Simulation summary

crystal, space group, functional, result
Li3TaSSe3, R3m, MACE-MPA-0+D3(BJ) (machine-learned potential), elastic constant C44 12.06 GPa; Poisson's ratio (Hill average) 0.273; longitudinal speed of sound in a polycrystal 2.555 km/s; transverse speed of sound in a polycrystal 1.427 km/s; elastic Debye temperature 155.0 K
cubic LiCa4Ga3N6, Im-3m, LDA, elastic constant C44 31.48 GPa; Poisson's ratio (Hill average) 0.287; longitudinal speed of sound in a polycrystal 5.906 km/s; transverse speed of sound in a polycrystal 3.226 km/s; elastic Debye temperature 434.2 K
rhombohedral CaSc2SnO6, R3, MACE-MPA-0 (machine-learned potential), elastic constant C44 68.17 GPa; Poisson's ratio (Hill average) 0.296; longitudinal speed of sound in a polycrystal 7.299 km/s; transverse speed of sound in a polycrystal 3.930 km/s; elastic Debye temperature 557.5 K
hexagonal Ti3Ni2Ag3, P-62m, EAM (force field), elastic constant C44 43.11 GPa; Poisson's ratio (Hill average) 0.349; longitudinal speed of sound in a polycrystal 4.677 km/s; transverse speed of sound in a polycrystal 2.250 km/s; elastic Debye temperature 296.9 K
TaPt, P4/mmm, SevenNet-l3i5 (machine-learned potential), elastic constant C44 92.38 GPa; Poisson's ratio (Hill average) 0.408; longitudinal speed of sound in a polycrystal 3.929 km/s; transverse speed of sound in a polycrystal 1.545 km/s; elastic Debye temperature 204.4 K
tetragonal ScTiV2P2, I4mm, PET-OMAD-S (machine-learned potential), elastic constant C44 95.14 GPa; Poisson's ratio (Hill average) 0.297; longitudinal speed of sound in a polycrystal 7.042 km/s; transverse speed of sound in a polycrystal 3.783 km/s; elastic Debye temperature 521.0 K
tetragonal CaLiSb, I4/mmm, HSE06, elastic constant C44 10.94 GPa; Poisson's ratio (Hill average) 0.270; longitudinal speed of sound in a polycrystal 4.175 km/s; transverse speed of sound in a polycrystal 2.345 km/s; elastic Debye temperature 261.1 K
tetragonal Ag2ZnSiTe4, I-42m, PET-OMat-S (machine-learned potential), elastic constant C44 21.64 GPa; highest zone-centre vibration of the computed cell 325.7 cm⁻¹; Poisson's ratio (Hill average) 0.326; longitudinal speed of sound in a polycrystal 3.318 km/s; transverse speed of sound in a polycrystal 1.688 km/s; elastic Debye temperature 179.5 K